Relaxed structures from a DFT study of these cases:
- N on O's site with added F near the interface of amorphous SiO2 on amorphous InGaZnO4
- N on O's site near the interface of amorphous SiO2 on amorphous InGaZnO4

They can include metastable forms and reference structures, such as a clean host or a free molecule. Learned potentials proposed many of the starting structures, and made any amorphous part.

A periodic cell (FGa20In20NO149Si35Zn20, charge -2), relaxed in HSE06:
246
Lattice="11 0 0 0 11 0 0 0 26.3236" pbc="T T T"
O 4.723 10.19 0.031
O 7.606 10.049 0.073
O 5.49 1.837 0.324
O 4.347 4.206 0.338
O 6.779 4.356 0.324
Zn 9.415 2.033 0.553
Zn 0.403 5.82 0.569
O 1.531 7.488 0.562
Ga 6.245 0.259 0.745
O 2.143 2.462 0.675
O 2.127 10.377 0.861
In 5.413 5.901 1.024
O 9.517 6.076 1.036
O 6.703 7.505 1.125
O 9.95 9.117 1.184
F 7.773 1.259 1.427
Zn 3.023 3.94 1.915
In 8.66 7.644 1.938
Ga 0.96 8.789 1.918
O 9.323 3.308 1.991
In 1.99 1.021 2.2
O 1.157 4.821 2.177
O 5.989 10.708 2.478
Zn 4.586 9.388 2.735
O 4.407 5.443 2.782
Ga 10.842 3.684 2.885
O 2.729 8.482 2.891
Zn 7.951 2.484 3.069
O 10.965 7.57 3.11
O 6.087 2.891 3.225
O 0.744 10.288 3.159
O 0.519 2.039 3.297
O 3.183 2.58 3.391
O 3.506 10.978 3.387
O 8.175 8.612 3.688
Zn 3.715 7.019 3.826
Zn 7.471 10.397 3.758
Ga 5.658 4.543 3.876
Zn 0.854 6.021 3.898
In 5.088 1.239 3.992
O 7.1 5.677 3.953
O 8.585 0.972 4.166
Ga 2.239 9.893 4.19
O 5.162 8.255 4.318
O 10.448 4.61 4.481
In 10.648 0.715 4.666
In 9.97 8.279 4.819
Zn 6.884 7.449 4.916
O 2.439 6.186 4.983
Ga 2.599 2.219 5.135
O 6.259 10.952 5.234
O 1.718 0.601 5.413
In 8.507 4.98 5.399
O 4.82 4.625 5.519
O 7.333 3.3 5.695
O 2.582 9.072 5.749
O 10.285 10.01 5.782
O 4.249 1.822 5.874
O 8.652 6.999 5.854
Zn 5.154 9.402 5.97
O 0.212 7.164 6.143
O 1.928 3.587 6.213
In 7.912 1.305 6.26
O 10.133 2.002 6.272
Zn 10.956 3.769 6.341
Ga 3.186 5.003 6.313
Ga 1.918 7.582 6.582
Ga 5.756 3.657 6.826
O 6.291 8.026 6.97
O 9.566 4.891 7.313
In 2.064 10.563 7.282
O 2.962 6.385 7.488
Ga 10.004 6.762 7.522
O 4.297 10.202 7.531
O 6.166 1.984 7.602
Ga 4.611 1.027 7.674
Zn 9.876 10.136 7.705
O 6.659 5.033 7.786
N 7.979 10.848 7.832
O 4.035 3.956 7.938
Ga 7.509 9.027 7.919
O 2.848 1.299 8.259
Zn 10.459 1.782 8.274
O 9.22 8.277 8.268
O 1.707 8.696 8.261
O 0.383 0.09 8.435
O 8.641 2.35 8.549
Ga 2.489 3.061 8.513
Zn 5.845 6.733 8.494
O 0.671 3.365 8.734
Ga 7.964 4.048 8.698
O 0.355 6.317 8.848
Ga 7.193 1.116 9.172
In 2.341 6.98 9.441
O 4.395 7.632 9.536
O 5.201 0.654 9.637
Ga 10.814 4.769 9.616
O 6.842 8.909 9.669
In 4.796 9.617 9.678
O 6.683 3.262 9.923
Zn 4.928 4.054 9.866
O 8.993 4.946 9.963
Zn 0.987 9.624 9.952
O 3.213 3.022 10.31
O 6.313 6.087 10.527
O 3.495 5.568 10.619
O 2.933 10.111 10.762
O 10.361 10.255 10.806
O 7.778 0.589 10.908
In 8.436 9.474 10.859
In 3.248 1.103 10.976
O 1.448 7.997 11.152
O 0.556 4.953 11.321
Ga 7.968 5.819 11.272
O 9.783 2.461 11.413
Ga 4.794 6.705 11.366
Zn 2.39 4.268 11.551
Ga 10.606 0.843 11.75
In 7.721 2.619 11.655
O 9.017 7.27 11.693
O 1.317 1.518 11.938
O 4.757 8.42 12.14
O 5.749 2.473 12.372
In 0.197 6.864 12.364
Zn 10.539 3.798 12.575
O 7.677 4.567 12.59
In 2.73 8.899 12.745
O 7.582 9.391 12.774
O 3.639 1.115 13.076
O 4.611 5.641 13.119
O 9.98 0.001 13.342
Zn 7.933 0.212 13.392
O 2.233 6.813 13.418
O 2.48 4.126 13.49
O 5.953 0.084 13.631
Si 5.154 1.501 13.553
O 10.257 5.459 13.64
Zn 8.558 7.89 13.582
Ga 5.794 9.157 13.55
O 10.453 8.345 13.699
O 1.407 10.106 13.8
In 6.046 4.158 13.896
Si 3.157 5.571 13.92
In 1.899 1.988 13.955
O 8.24 2.037 13.952
O 10.872 2.648 14.125
Si 10.857 9.853 14.122
O 6.73 7.781 14.502
O 4.123 9.189 14.556
O 5.186 2.488 14.805
Si 9.466 2.473 14.923
Si 9.783 5.369 15.177
O 9.086 3.953 15.497
O 6.385 5.285 15.52
O 3.436 5.631 15.517
O 8.71 6.575 15.454
Si 7.064 6.691 15.668
O 10.32 9.983 15.663
O 2.101 1.902 15.939
O 0.078 5.555 16.111
Si 4.104 9.664 16.109
O 9.709 1.49 16.184
O 5.385 10.627 16.299
O 2.769 10.433 16.567
O 7.893 10.715 16.606
Si 9.493 10.959 16.642
Si 3.624 5.112 17.035
Si 2.485 0.938 17.134
O 4.416 3.73 17.075
O 6.734 7.308 17.127
O 4.333 8.442 17.126
Si 6.503 0.183 17.297
O 6.332 1.785 17.451
Si 0.593 5.427 17.618
O 2.13 4.938 17.663
Si 4.96 2.51 17.948
Si 5.333 7.465 17.921
O 3.796 1.397 17.985
O 4.485 6.098 17.997
O 10 10.682 18.144
O 1.317 0.884 18.253
O 0.491 6.917 18.252
O 10.63 4.435 18.461
O 6.369 10.544 18.78
Si 10.954 0.627 19.039
O 10.101 1.978 19.27
O 5.289 3.058 19.438
O 5.769 8.066 19.374
O 2.506 8.047 19.57
Si 10.353 3.488 19.737
Si 1.068 7.314 19.691
Si 5.794 9.602 19.944
O 4.24 9.88 20.325
O 1.266 5.968 20.545
O 0.072 8.325 20.459
O 0.258 10.949 20.465
O 3.092 3.993 20.555
O 9.095 4.011 20.619
O 0.641 3.452 20.701
Si 4.676 3.791 20.717
Si 3.241 8.733 20.846
O 5.271 5.287 20.899
Si 1.712 4.548 21.145
Si 0.526 9.623 21.328
O 6.604 9.874 21.303
O 3.957 7.554 21.696
O 2.091 9.455 21.717
O 4.958 2.905 22.03
Si 4.939 6.334 22.087
Si 8.774 3.898 22.203
O 7.545 2.893 22.44
O 6.35 6.935 22.51
O 1.786 4.769 22.735
O 10.724 9.681 22.701
O 8.402 5.331 22.838
O 8.765 7.916 22.81
Si 6.692 10.359 22.865
O 10.114 3.433 22.974
O 6.064 0.834 23.125
Si 6.116 2.441 23.054
O 8.289 10.506 23.136
O 4.262 5.484 23.304
Si 7.753 6.746 23.251
Si 9.337 9.313 23.402
O 6.025 9.294 23.842
Si 2.851 4.973 23.928
O 5.869 3.18 24.473
O 2.922 3.511 24.636
Si 10.488 3.468 24.55
O 0.64 2.365 24.822
O 2.365 6.214 24.866
O 7.511 6.704 24.857
O 9.579 9.12 24.973
O 2.849 0.796 25.088
O 2.752 9.01 25.074
O 10.791 4.928 25.197
O 9.066 3.129 25.304
Si 2.163 2.264 25.387
In 6.147 8.514 25.687
Si 2.738 7.526 25.763
In 8.553 5.113 25.872
Si 3.133 10.387 25.899
Si 5.608 3.313 26.086
O 4.29 7.322 26.248
O 10.02 0.416 26.269
Si 9.302 10.021 26.302

A periodic cell (Ga20In20NO149Si35Zn20, charge +7), relaxed in HSE06:
245
Lattice="11 0 0 0 11 0 0 0 26.3236" pbc="T T T"
Si 9.359 9.991 0.116
Zn 8.892 1.977 0.268
Zn 0.589 5.552 0.266
O 7.659 9.825 0.312
O 6.724 1.749 0.414
O 4.565 10.169 0.428
O 2.183 2.453 0.546
O 4.732 3.657 0.547
O 1.719 7.218 0.511
O 9.797 0.416 0.609
Ga 6.252 0.013 0.748
O 9.694 5.824 0.765
O 1.915 10.263 0.844
In 5.526 5.632 0.877
O 10.143 8.916 1.105
O 6.772 7.288 1.299
In 8.88 7.369 1.712
Ga 0.906 8.455 1.668
Zn 3.052 3.799 1.787
O 9.038 3.122 1.86
In 1.901 1.049 1.99
O 1.076 4.558 2.025
Zn 4.333 9.489 2.444
Ga 10.621 3.519 2.593
O 4.264 5.369 2.611
O 5.961 10.823 2.572
Zn 7.697 2.396 2.895
O 10.842 7.244 2.929
O 2.409 8.418 2.854
O 0.4 1.915 3.128
O 3.102 2.489 3.339
O 5.913 2.741 3.309
O 3.21 10.89 3.308
Zn 6.55 7.449 3.466
O 8.203 8.55 3.459
Zn 0.786 5.712 3.588
Zn 3.563 6.96 3.553
O 6.858 5.551 3.71
Ga 5.394 4.418 3.8
O 0.124 9.826 3.79
Zn 7.406 10.285 3.791
In 4.89 1.088 4.011
O 8.415 0.967 4.112
O 4.95 8.328 4.059
Ga 1.951 9.781 4.1
O 10.216 4.437 4.264
In 10.436 0.698 4.473
In 9.973 8.17 4.591
O 2.289 6.071 4.828
Ga 2.372 2.17 5.004
In 8.289 5.056 5.138
O 1.411 0.584 5.322
O 4.554 4.485 5.447
O 6.312 10.915 5.395
O 7.118 3.442 5.71
O 2.461 9.028 5.71
O 3.912 1.513 5.841
O 8.75 6.935 5.765
O 1.642 3.526 6.05
Zn 10.689 3.614 6.021
Zn 5.275 9.277 6.01
In 7.694 1.504 6.138
Ga 1.91 7.353 6.125
O 9.736 9.966 6.17
O 9.917 1.783 6.289
Ga 2.954 4.851 6.32
O 0.149 7.523 6.293
Ga 5.543 3.714 6.816
In 2.095 10.601 7.003
O 9.385 4.706 7.158
Ga 9.895 6.543 7.278
O 6.216 8.109 7.287
O 2.779 6.411 7.418
N 9.876 10.207 7.365
O 5.896 1.969 7.54
O 4.134 10.104 7.537
Ga 4.376 0.945 7.653
O 6.367 5.054 7.818
O 3.713 3.902 7.855
O 10.989 10.301 7.9
O 8.856 10.421 8.052
O 2.542 1.163 8.258
Zn 10.098 2.053 8.252
O 8.221 2.289 8.291
Ga 7.582 8.634 8.295
Ga 7.848 4.15 8.516
Zn 5.506 6.719 8.494
O 9.12 7.745 8.48
Ga 2.312 2.927 8.632
O 0.231 6.13 8.843
O 0.484 3.187 8.918
Ga 6.628 1.667 9.38
In 2.225 6.777 9.467
O 4.976 0.712 9.584
O 4.128 7.738 9.578
Ga 10.684 4.606 9.828
O 6.967 9.393 9.811
O 8.85 4.933 9.864
In 4.799 9.636 9.867
O 6.528 3.431 9.969
Zn 4.782 4.25 9.966
Zn 10.165 7.445 10.072
O 3.175 3.054 10.291
O 6.138 6.229 10.471
O 7.649 0.981 10.738
O 3.414 5.599 10.738
O 0.947 7.948 10.806
O 10.46 10.864 10.789
Zn 1.067 9.891 11.114
O 3.005 10.241 11.065
In 8.457 10.176 11.136
Ga 7.766 5.78 11.192
In 3.496 1.272 11.262
O 0.525 5.079 11.417
O 9.724 2.785 11.463
Ga 4.707 6.809 11.521
O 8.92 7.171 11.529
Zn 2.259 4.15 11.643
In 7.612 2.641 11.944
Ga 10.719 1.33 12.037
O 1.504 1.911 12.115
O 5.428 2.03 12.128
O 4.93 8.594 12.17
O 7.489 4.608 12.597
Zn 10.319 4.119 12.74
In 0.569 6.916 12.713
O 7.791 9.562 12.963
O 4.716 5.751 13.155
In 3.201 9.534 13.202
O 1.282 10.147 13.336
O 9.933 0.167 13.351
O 3.594 0.818 13.443
O 2.485 7.055 13.429
Zn 8.643 7.786 13.411
O 10.44 8.466 13.532
Si 5.139 1.4 13.618
O 2.497 4.349 13.56
Ga 6.05 9.121 13.671
O 10.186 5.74 13.765
O 6.052 0.082 13.851
O 10.85 2.739 14.032
Si 3.287 5.731 14.001
Si 10.821 9.961 14.025
O 8.237 2.179 14.071
In 1.976 2.32 14.185
In 6.088 4.393 14.202
Zn 7.967 0.227 14.277
O 6.948 7.627 14.385
O 5.238 2.622 14.627
O 4.415 9.095 14.776
Si 9.529 2.622 15.007
Si 9.906 5.56 15.389
O 3.665 5.703 15.549
O 9.23 4.104 15.568
O 10.515 10.081 15.604
O 6.641 5.375 15.789
Si 7.252 6.829 15.814
O 8.891 6.752 15.788
O 2.152 2.116 16.108
O 0.325 5.679 16.103
O 9.883 1.571 16.16
Si 4.259 9.721 16.317
O 2.938 10.63 16.4
O 8.073 10.831 16.443
O 5.598 10.579 16.458
Si 9.706 0.038 16.654
O 4.612 3.755 17.033
O 6.695 7.676 17.038
Si 3.809 5.141 17.095
Si 2.621 1.045 17.204
Si 6.725 0.201 17.405
O 4.26 8.549 17.387
O 6.505 1.799 17.458
O 2.307 4.981 17.659
Si 0.793 5.542 17.659
O 3.971 1.451 17.999
Si 5.148 2.56 17.979
O 4.694 6.125 18.012
Si 5.391 7.567 18.012
O 10.131 10.748 18.147
O 1.466 0.852 18.292
O 0.737 7.028 18.281
O 10.747 4.559 18.399
O 6.721 10.535 18.867
Si 0.076 0.711 19.081
O 10.219 2.076 19.174
O 5.501 3.147 19.433
O 5.944 8.068 19.44
Si 10.461 3.588 19.665
O 2.725 8.098 19.677
Si 1.262 7.411 19.757
Si 6.031 9.595 20.014
O 3.241 4.094 20.366
O 4.487 9.955 20.354
O 0.339 0.071 20.519
O 0.276 8.443 20.507
O 0.771 3.514 20.59
O 9.194 4.128 20.552
O 1.387 6.04 20.59
Si 4.804 3.898 20.665
O 5.401 5.391 20.893
Si 3.443 8.854 20.918
Si 1.868 4.579 21.035
O 6.817 9.681 21.407
Si 0.713 9.754 21.363
O 2.288 9.634 21.738
O 4.15 7.687 21.826
O 4.987 3.021 22.012
Si 8.881 3.926 22.117
Si 5.105 6.417 22.097
O 7.574 3.042 22.405
O 6.543 6.985 22.546
O 2.021 4.635 22.642
O 6.136 0.822 22.815
O 10.217 3.301 22.781
O 10.918 9.814 22.757
Si 6.172 2.413 22.907
O 8.992 8.015 22.867
Si 6.821 10.37 22.877
O 8.638 5.346 22.976
Si 7.978 6.829 23.198
O 8.401 10.597 23.189
O 4.476 5.513 23.327
Si 9.515 9.462 23.405
Si 3.062 4.883 23.816
O 6.125 9.522 24.074
Si 10.655 3.248 24.322
O 5.895 2.808 24.473
O 0.812 2.157 24.617
O 3.115 3.463 24.636
O 2.512 6.069 24.816
O 7.731 6.818 24.842
O 10.982 4.713 24.962
O 9.723 9.381 25.012
O 9.204 2.978 25.065
O 2.874 8.896 25.145
O 2.99 0.696 25.159
Si 2.301 2.199 25.248
In 8.794 5.044 25.428
In 6.375 8.256 25.596
Si 2.914 7.358 25.688
Si 6.017 3.092 26.031
Si 3.064 10.287 25.96
O 4.488 7.169 26.182
O 6.993 4.392 26.3

A periodic cell (Ga20In20O150Si35Zn20), relaxed in r2SCAN:
245
Lattice="11 0 0 0 11 0 0 0 26.3236" pbc="T T T"
O 4.661 10.351 0.014
Si 9.292 10.029 0.064
O 7.631 10.093 0.071
O 9.888 0.53 0.334
O 6.681 1.909 0.406
Zn 8.734 2.069 0.35
Zn 0.556 5.792 0.437
O 1.647 7.473 0.527
O 2.049 2.393 0.612
O 1.932 10.317 0.63
Ga 6.184 0.156 0.677
O 4.57 3.684 0.666
In 5.407 5.833 1.007
O 9.68 6.031 1.007
O 6.825 7.401 1.091
O 9.965 9.079 1.18
In 0.787 0.847 1.386
O 8.939 3.325 1.796
Ga 1.024 8.743 1.908
Zn 2.883 3.649 2.007
O 1.122 4.752 2.058
In 8.767 7.518 2.052
O 6.142 10.809 2.421
Ga 10.535 3.82 2.615
O 4.35 5.552 2.75
O 2.717 8.696 2.836
O 0.211 2.103 2.856
Zn 4.675 9.595 2.852
Zn 7.788 2.577 3.066
O 10.963 7.659 3.099
O 0.641 10.396 3.072
O 3.616 0.159 3.359
O 6.046 2.998 3.604
Zn 0.774 5.999 3.738
Zn 3.632 7.178 3.673
O 8.173 8.637 3.731
Zn 7.421 10.411 3.791
O 3.166 2.997 3.878
Ga 5.546 4.742 3.923
O 10.097 4.999 3.962
O 7.085 5.732 4.066
Ga 2.237 10.22 4.082
O 8.446 1.13 4.194
In 4.776 1.515 4.334
O 5.131 8.301 4.297
In 10.555 0.863 4.482
O 2.334 6.299 4.83
In 9.984 8.414 4.848
Zn 6.869 7.526 4.966
Ga 1.849 2.584 5.067
O 6.118 10.964 5.214
O 0.032 2.778 5.283
O 1.774 0.723 5.396
In 8.597 5.022 5.399
O 4.834 4.889 5.623
O 2.578 9.25 5.643
O 10.08 10.275 5.736
Zn 4.939 9.43 5.946
O 8.677 7.062 5.973
Ga 3.091 5.207 6.11
In 7.526 1.302 6.17
O 0.214 7.329 6.167
O 7.492 3.416 6.455
Ga 1.937 7.764 6.513
O 5.241 2.068 6.566
O 2.2 3.678 6.599
O 6.212 8.164 6.921
Zn 10.813 3.419 7.027
Ga 5.666 3.931 6.987
O 9.511 1.751 7.277
In 2.009 10.691 7.286
O 9.568 4.92 7.42
O 3.039 6.536 7.389
Ga 9.949 6.966 7.503
O 4.202 10.244 7.601
Zn 9.819 10.516 7.65
Ga 4.582 1.02 7.905
O 6.653 5.274 7.92
O 7.601 10.958 7.911
Ga 7.433 9.012 7.989
Zn 5.447 6.733 8.166
O 9.216 8.606 8.199
O 1.682 8.783 8.206
O 4.293 4.105 8.28
O 2.825 1.44 8.392
Ga 8.048 4.074 8.437
Ga 2.624 3.303 8.502
O 0.381 0.132 8.585
O 9.054 2.202 8.622
O 0.702 3.512 8.852
O 0.197 6.514 8.891
Ga 7.166 1.036 9.437
In 2.242 7.105 9.4
O 4.391 7.58 9.518
O 5.274 0.709 9.605
Zn 10.913 1.792 9.568
O 6.882 2.938 9.641
Ga 10.694 4.944 9.629
O 6.805 8.964 9.734
In 4.772 9.577 9.786
Zn 0.775 9.63 9.917
O 8.867 4.846 9.986
Zn 5.157 3.929 10.069
O 3.269 3.151 10.418
O 6.033 5.627 10.749
In 2.998 1.146 10.798
O 3.083 5.852 10.813
O 2.994 10.113 10.777
O 10.182 10.174 10.893
O 7.725 0.509 11.095
O 1.305 8.124 11.149
In 8.332 9.335 11.081
O 0.999 1.377 11.209
O 0.427 4.982 11.335
Ga 7.806 5.703 11.283
Ga 4.64 6.668 11.348
O 9.724 2.376 11.439
Zn 2.281 4.317 11.565
O 8.748 7.222 11.725
In 7.699 2.559 11.799
Ga 10.464 0.691 11.945
O 4.739 8.408 12.09
O 5.629 2.542 12.291
In 0.199 6.875 12.407
Zn 10.507 3.772 12.564
O 7.641 4.483 12.675
In 2.674 8.969 12.688
O 3.327 1.225 12.935
O 7.493 9.393 13.044
O 4.475 5.69 13.168
Si 4.889 1.532 13.386
O 5.724 0.154 13.52
O 2.289 4.285 13.545
O 2.137 6.949 13.518
O 9.849 10.925 13.507
O 10.233 5.424 13.634
Ga 5.702 9.058 13.58
Zn 7.745 0.189 13.701
Zn 8.444 7.749 13.668
O 10.324 8.28 13.716
O 1.301 10.076 13.762
In 5.857 4.199 13.852
O 8.269 2.005 14.017
O 10.985 2.496 14.004
Si 3.048 5.696 13.992
Si 10.794 9.758 14.195
In 2.163 2.339 14.335
O 6.557 7.528 14.442
O 4.679 2.556 14.626
O 4.074 9.174 14.552
Si 9.598 2.388 14.91
Si 9.795 5.344 15.184
O 8.621 6.465 15.444
O 9.275 3.86 15.522
O 6.357 5.073 15.591
O 3.384 5.65 15.576
Si 6.966 6.528 15.666
O 10.355 9.84 15.768
O 0.076 5.68 16.101
Si 4.101 9.682 16.101
O 9.879 1.402 16.152
O 5.438 10.583 16.248
O 1.963 2.046 16.276
O 2.803 10.543 16.499
O 7.926 10.772 16.502
Si 9.545 10.907 16.664
O 4.345 3.709 17.113
Si 3.562 5.106 17.096
O 6.65 7.231 17.084
O 4.286 8.464 17.136
Si 6.536 0.191 17.25
Si 2.493 0.938 17.293
O 6.31 1.795 17.367
Si 0.555 5.525 17.626
O 2.062 4.941 17.7
Si 5.281 7.46 17.919
Si 4.977 2.516 17.981
O 4.421 6.102 18.046
O 3.843 1.367 18.095
O 9.952 10.685 18.203
O 0.536 7.018 18.262
O 1.377 0.68 18.424
O 10.53 4.573 18.442
O 6.467 10.549 18.735
Si 10.924 0.631 19.092
O 10.155 2.047 19.145
O 5.788 8.071 19.34
O 5.388 3.094 19.441
O 2.583 8.129 19.566
Si 10.33 3.549 19.676
Si 1.139 7.402 19.697
Si 5.882 9.606 19.907
O 4.347 9.956 20.303
O 3.125 4.025 20.417
O 1.343 6.05 20.548
O 0.157 8.415 20.485
O 0.117 0.046 20.577
O 0.64 3.542 20.613
O 9.039 3.97 20.569
Si 4.703 3.849 20.681
Si 3.318 8.836 20.834
O 5.286 5.352 20.876
Si 1.762 4.587 21.057
O 6.725 9.785 21.263
Si 0.588 9.721 21.357
O 4.017 7.652 21.711
O 2.176 9.622 21.666
O 4.913 2.986 22.032
Si 5 6.414 22.065
Si 8.77 3.937 22.164
O 7.485 3.037 22.525
O 6.435 6.999 22.458
O 1.893 4.709 22.661
O 8.53 5.428 22.753
O 8.871 8.04 22.782
O 10.87 9.739 22.782
Si 6.774 10.363 22.796
O 6.074 0.82 22.895
O 10.128 3.422 22.878
Si 6.066 2.421 23.01
O 8.366 10.61 23.082
Si 7.867 6.84 23.154
O 4.346 5.553 23.301
Si 9.429 9.438 23.392
Si 2.908 5.031 23.864
O 6.137 9.364 23.87
Si 10.519 3.461 24.449
O 5.701 2.865 24.532
O 0.68 2.354 24.708
O 2.968 3.647 24.725
O 2.369 6.283 24.756
O 7.663 6.822 24.771
O 2.878 0.859 24.999
O 2.876 9.02 24.986
O 9.671 9.347 24.98
O 10.851 4.925 25.086
O 9.07 3.168 25.169
Si 2.199 2.332 25.317
In 6.309 8.375 25.625
Si 2.82 7.543 25.689
In 8.677 5.222 25.777
Si 3.099 10.434 25.802
Si 5.846 3.213 26.109
O 4.383 7.261 26.14
O 6.773 4.555 26.292
